Computed values

amorphous phase of Hf2Si2O5N2, reaction Si-O + H2 → Si-H + H-O of one molecule with one Si-O bond, mean of representative bonds, n = 3 / r2SCAN on r2SCAN+rVV10 geometries (remark: the same calculation in r2SCAN+rVV10 missed its lab check on reaction energies; a learned potential made the glass; the search is unsure in glasses with a metal; at some sites the attacked bond doesn't fully break) / net reaction energy E_rxn (reference: molecule in vacuum and empty glass matrix, negative values favorable): 1.76 eV
nitrogen-vacancy–fluorine complex near the interface of SiO2-capped GaN(1-100), 0.5 Å from interface 1 on the GaN side / HISS (remark: one site in one model; shallow levels aren't counted) / lowest-energy charge state with the Fermi level at the GaN valence band edge: 2 e / lowest-energy charge state with the Fermi level at the GaN CBM: 0.00 e
V/Rh(110) (single adatom) / transition-state theory on RPBE with PBEsol's prefactor (remark: the same calculation in r2SCAN+rVV10 missed its lab check on barriers; the adatom is metastable, as it's lower once it enters or rearranges the surface; functionals disagree on its spin) / single-path hopping rate in the most favorable direction at 25 °C: 1.5e+10 s⁻¹ / single-path hopping rate in the most favorable direction at 100 °C: 3.8e+10 s⁻¹
reaction Ta((CH3)3CN)(N(CH3)2)3* → Ta(N(CH3)2)3* + (CH3)3CN* on N-terminated ε-TaN(10-11) / RPBE//rev-vdW-DF2 (remark: this method puts whole depositions too far uphill) / reaction energy for separately adsorbed reactants and products: -1.30 eV
cleavage of RhCl(CO)2* into Rh(CO)2* and Cl* on RhAl(110) with Al/Rh termination and 5.9 preadsorbed Cl per nm², 1.01 nm² surface supercell / optB88-vdW//rev-vdW-DF2 (remark: the same calculation in rev-vdW-DF2 missed its lab check on clean surfaces' barriers; an adsorbed state may be short-lived; the saddle has no imaginary mode on a rigid slab) / activation barrier relative to the adsorbed reactant: 0.00 eV
β-Si3N4(0001) with 6.0 NH2 and 6.0 NH per nm², band of the N-H stretch of weakly hydrogen-bonded NH bonded to two Si (one mode per cell) at the reacting site after the step N-H* + HfCl4 → N-HfCl3* + HCl, 1.5 nm² cell / rev-vdW-DF2 (remark: not checked against measurements; the product may have lower forms) / IR intensity per cell with the field normal to the surface: 12 km/mol
ordered Hf0.5Zr0.5O2 [Pc, #7], defect pair of oxygen-site fluorine and hafnium-site tungsten, polar orthorhombic phase, Hf and Zr in alternate (001) planes, charge -1, spin 1, on the O site with 2 Hf and 1 Zr at a mean 2.11 Å, about C1 symmetry, nucleus: W with 5 O at 2.05 to 2.25 Å, 1 F at 2.32 Å and 1 Zr at 2.81 Å, part of the defect and with the most spin / DD-PBE0 on HSE06 geometries (remark: transition-metal guests' couplings missed their lab check; the orbital term is left out, and may be large; the isotropic part lacks core polarization) / anisotropic ¹⁸³W hyperfine coupling constant b (A∥ = a + 2b): 7.86 MHz
amorphous indium scandium oxide (In:Sc = 5:1 in atomic ratio) with interstitial hydrogen, site-averaged / HSE06 (relaxed in HSE06) (remark: a learned potential made the glass; not checked against measurements; only 4 of 12 sites gave a value; in r2SCAN it would probably ionise first at most sites) / lowest activation energy for one-step transfer of H from metal to oxygen forming OH, charge -1: 1.02 eV